Calculated properties

compound, space group, system, theory, result
ScAl(BO3)2, R-3, -, r2SCAN meta-GGA, bulk modulus 200 GPa
K2SnP2, Ibam, F_i, the study of a defect in DD-RSH-CAM (with r2SCAN+rVV10's lattice and size correction), "DD-RSH-CAM donor transition level below the conduction band minimum 1.73 eV; EA − E_VBM of the defect (DD-RSH-CAM) 1.00 eV; min(ET − EV, EC − ET) for the deepest defect level in DD-RSH-CAM 1.00 eV"